First-principles data

1. amorphous Si₃N₄ at surface coverages of 4.3 nm⁻² for NH₂ and 4.3 nm⁻² for NH, band of the Si-N stretch of NH2 bonded to Si (mixed with the wag of NH2 bonded to Si; the lower in wavenumber of 2 such; one mode per cell) at the reacting site before the step N-H* + SiMe3(NMe2) → N-SiMe3* + HNMe2, A_cell = 1.2 nm²: GGA-PBEsol (remark: not checked against measurements; one small patch, and a learned potential made the glass) integrated IR absorption intensity per cell, polarised along the surface normal 12 km/mol